Crystal  Symmetry  Functional  Fermi-level density of states g(E_F) in the presence of SOC [per eV per atom]
AlPtCaSr  R3m, no. 160  r²SCAN+rVV10  0.76